formula & system & theory & mean length of the stretching bonds [Å] \\
\hline
hydroxylated α-cristobalite SiO$_2$(101) (single silanols, 4.9 OH/nm²) & band of the O-H stretch of OH bonded to Hf (the highest in wavenumber of 3 such; one mode per cell) at the reacting site before the step Hf-O-H* + TiCl4 → Hf-O-TiCl3* + HCl (earlier: HfCl4 binds at O-H and loses Cl as HCl, then H2O replaces the grafted group's Cl with OH, releasing HCl (three times)), cell covering 1.6 square nanometres & rev-vdW-DF2 & 0.964 \\
(0001)-oriented β-Si$_3$N$_4$ with 6.0 NH$_2$ and 6.0 NH surface species per nm² & band of the Si-N stretch of NH2 bonded to Hf and Si (the higher in wavenumber of 2 such; one mode per cell) at the reacting site before the step N-HfCl2(NH2)* + NH3 → N-HfCl(NH2)2* + HCl (earlier: HfCl4 binds at N-H and loses Cl as HCl, then NH3 replaces the grafted group's Cl with NH2, releasing HCl), cell covering 1.5 square nanometres & rev-vdW-DF2 & 1.748 \\